Calculations on Ag2BaF8Ti in P2/m (at p = 2 GPa) with HISS yield a calculated minimum direct band gap of 4.412 eV.

Calculations on LiZrIrSi in F-43m with r2SCAN yield a calculated minimum direct band gap of 2.320 eV.